Ag at the fcc Cu Σ7 (321)[-111] symmetric tilt GB, one solute atom per 0.96 nm²
functional: RPBE
remark: the same calculation in r2SCAN missed its lab check
segregation energy at the preferred site with respect to the substitutional position in bulk Cu (negative = exothermic): -0.47 eV